{"compound": "HfWO5", "space_group": "Pmc21", "system": "neutral Xe interstitial, 28-atom cell, from the pure elements", "method": "LDA", "remark": "doubtful: it includes the strain energy of another functional's geometry", "formation energy [eV]": 0.34}
{"compound": "Sn2GeSi7", "space_group": "Imm2", "system": "neutral Ge-on-Si antisite (site 4 of 7), 30-atom cell, from the pure elements", "method": "PET-MAD-S 1.6 (machine-learned potential)", "formation energy [eV]": -0.04}
{"compound": "CoNi3Si8", "space_group": "Pm-3m", "system": "neutral nickel vacancy defect, 24-atom supercell, referenced to the pure elements", "method": "PW91", "remark": "doubtful: it includes the strain energy of another functional's geometry", "formation energy [eV]": 2.46}
{"compound": "alpha-cristobalite silicon(IV) oxide", "space_group": "P4_12_12", "system": "neutral silicon vacancy defect, 24-atom cell, O-rich growth conditions", "method": "WC", "remark": "doubtful: it includes the strain energy of another functional's geometry", "formation energy [eV]": 7.59}
{"compound": "W2Mo", "space_group": "P-3m1", "system": "neutral molybdenum-on-tungsten antisite, 27-atom cell, Mo-rich growth conditions", "method": "r2SCAN", "remark": "doubtful: it includes the strain energy of another functional's geometry", "formation energy [eV]": 0.02}
{"compound": "Cd4SSe2Te", "space_group": "P3m1", "system": "neutral cadmium vacancy defect (next to 3 Se and 1 Te), 32-atom supercell, referenced to the pure elements", "method": "PBE", "remark": "doubtful", "formation energy [eV]": 2.70}
{"compound": "WMoSe4", "space_group": "P-6m2", "system": "neutral tungsten vacancy defect, 24-atom supercell, referenced to the pure elements", "method": "LDA", "remark": "doubtful: it includes the strain energy of another functional's geometry", "formation energy [eV]": 4.98}
{"compound": "Ta2NbC3", "space_group": "P-3m1", "system": "neutral carbon self-interstitial, 24-atom supercell, referenced to the pure elements", "method": "PET-MAD-S 1.6 (machine-learned potential)", "formation energy [eV]": 5.11}
{"compound": "KZnP", "space_group": "P6_3/mmc", "system": "neutral zinc self-interstitial, referenced to the elemental phases, 24 atoms per supercell, biaxial ε∥ = -1% in (0001)", "method": "PW91", "remark": "doubtful: it includes the strain energy of another functional's geometry", "formation energy [eV]": 2.21}
{"compound": "Ti4Nb3Al9", "space_group": "P4/mmm", "system": "neutral Nb vacancy (site 1 of 2), 32-atom cell, from the pure elements", "method": "r2SCAN", "formation energy [eV]": 1.78}
{"compound": "SrMg2FeH8", "space_group": "P-3m1", "system": "neutral lithium in an interstitial position, 36-atom supercell, referenced to the pure elements", "method": "PBE", "formation energy [eV]": 0.74}
{"compound": "niobium disilicide (NbSi2)", "space_group": "P3_212", "system": "neutral niobium vacancy defect, 27-atom cell, Si-rich growth conditions", "method": "PBEsol", "remark": "doubtful: it includes the strain energy of another functional's geometry", "formation energy [eV]": 2.25}
{"compound": "Zn2SeTe", "space_group": "P3m1", "system": "neutral selenium-on-zinc antisite (next to 1 Se and 3 Te), 36-atom supercell, referenced to the pure elements", "method": "PBE+D3(BJ)", "remark": "doubtful: it includes the strain energy of another functional's geometry", "formation energy [eV]": 2.17}
{"compound": "PtSeS", "space_group": "P3m1", "system": "neutral oxygen in an interstitial position, 36-atom supercell, referenced to the pure elements", "method": "vdW-DF-cx", "remark": "doubtful: it includes the strain energy of another functional's geometry", "formation energy [eV]": 0.11}
{"compound": "TaMoS3Se", "space_group": "P3m1", "system": "neutral sulfur vacancy defect (site 2 of 3), 24-atom supercell, referenced to the pure elements", "method": "PBE+D3(BJ)", "formation energy [eV]": 3.54}
{"compound": "sodium metagallate (NaGaO2)", "space_group": "R-3m", "system": "neutral oxygen vacancy defect, 28-atom supercell, referenced to the pure elements", "method": "AM05", "remark": "doubtful: it includes the strain energy of another functional's geometry", "formation energy [eV]": 5.25}
{"compound": "Pb4S3Se", "space_group": "R-3m", "system": "neutral Se-on-S antisite (site 1 of 2), 32-atom cell, from the pure elements", "method": "PBEsol", "formation energy [eV]": 0.06}
{"compound": "SnSi3CGe3", "space_group": "R3m", "system": "neutral Ge vacancy (site 1 of 3), 32-atom cell, from the pure elements", "method": "PET-OMat-S (machine-learned potential)", "formation energy [eV]": 2.71}
{"compound": "Ga5As4Sb", "space_group": "Cm", "system": "neutral As vacancy (site 4 of 4), 30-atom cell, from the pure elements", "method": "rSCAN", "remark": "doubtful: it includes the strain energy of another functional's geometry", "formation energy [eV]": 3.33}
{"compound": "LaAgHf2O6", "space_group": "Pmn21", "system": "neutral O interstitial, 40-atom cell, from the pure elements", "method": "PBE", "formation energy [eV]": 1.02}
{"compound": "3R-copper indium oxide", "system": "neutral oxygen self-interstitial, 28-atom supercell, referenced to the pure elements", "method": "PBE+D4", "remark": "doubtful: it includes the strain energy of another functional's geometry", "formation energy [eV]": -0.83}
{"compound": "MgZnO2", "space_group": "Pmc2_1", "system": "neutral oxygen vacancy defect (site 2 of 2), 32-atom supercell, referenced to the pure elements", "method": "MACE-MPA-0+D3(BJ) (machine-learned potential)", "formation energy [eV]": 5.37}
{"compound": "TiSnS4", "space_group": "I-4", "system": "neutral titanium-on-tin antisite, 30-atom supercell, referenced to the pure elements", "method": "PET-MAD-S 1.6 (machine-learned potential)", "remark": "doubtful: it relaxed to a cell whose proportions differ from the given one's by over 8%", "formation energy [eV]": -2.53}
{"compound": "Al3GaO6", "space_group": "R-3", "system": "neutral oxygen vacancy defect, 40-atom supercell, referenced to the pure elements", "method": "PBE", "formation energy [eV]": 5.56}
{"compound": "Mo4S3Te5", "space_group": "Cm", "system": "neutral tellurium vacancy defect (site 2 of 5), 24-atom supercell, referenced to the pure elements", "method": "r²SCAN+rVV10", "formation energy [eV]": 2.80}
{"compound": "KLaTi2O6", "space_group": "P4/mmm", "system": "neutral K vacancy, 40-atom cell, from the pure elements", "method": "vdW-DF2", "remark": "doubtful: it includes the strain energy of another functional's geometry", "formation energy [eV]": 4.09}
{"compound": "gallium(III) antimonide (GaSb)", "system": "neutral antimony-on-gallium antisite, 32-atom cell, Ga-rich growth conditions", "method": "PET-OMat-S (machine-learned potential)", "formation energy [eV]": 1.81}
{"compound": "L12 Cu3Au", "space_group": "Pm-3m", "system": "neutral Au-on-Cu antisite, 32-atom cell, Au-rich", "method": "PET-OMat-S (machine-learned potential)", "formation energy [eV]": 0.06}
{"compound": "Sc3In2N5", "space_group": "R-3m", "system": "neutral scandium-on-indium antisite, 30-atom supercell, referenced to the pure elements", "method": "r2SCAN", "remark": "doubtful: it includes the strain energy of another functional's geometry", "formation energy [eV]": -4.54}
{"compound": "Cd2SSe", "space_group": "P3m1", "system": "neutral cadmium vacancy defect (next to 1 S and 3 Se), 36-atom supercell, referenced to the pure elements", "method": "MACE-MPA-0 (machine-learned potential)", "formation energy [eV]": 2.23}
{"compound": "aluminium nitride (AlN)", "system": "neutral oxygen in an interstitial position, 36-atom cell, Al-rich growth conditions", "method": "PBEsol", "formation energy [eV]": 1.23}
{"compound": "PdSeS", "space_group": "P2_1/c", "system": "neutral selenium-on-palladium antisite (site 1 of 2), 24-atom supercell, referenced to the pure elements", "method": "rVV10", "formation energy [eV]": 1.51}